Simulation summary

- WTe$_{2}$, atomically thin sheet, -0.8% equibiaxial in-plane strain: PBE lowest optical-branch frequency at the BZ center (negative for an imaginary mode) 119.1 cm^-1